* tetragonal GaAl$_{2}$P$_{2}$As [I$\bar{4}$m2, tetragonal]: GFN1-xTB (tight binding) (remark: without LO-TO splitting) ω$_{max}$(Γ) 400 cm-1
* trigonal Sr$_{2}$CdO$_{3}$ [P$\bar{3}$m1, trigonal]: DFT-PBEsol (remark: without LO-TO splitting) ω$_{max}$(Γ) 438 cm-1
* orthorhombic ordered Sc$_{0.8}$In$_{0.2}$N [Immm, orthorhombic]: DFT-PBEsol conduction-band effective mass 0.29 mₑ
* rhombohedral Hg$_{2}$Zn$_{3}$Se$_{4}$Te [R3m, rhombohedral], -1% (0001) biaxial strain: SevenNet-l3i5+D3(BJ) (machine-learned potential) energy relative to the unstrained structure 1.437 meV atom⁻¹, direction-averaged in-plane stress σ$_{ip}$ (positive for tension) -0.879 GPa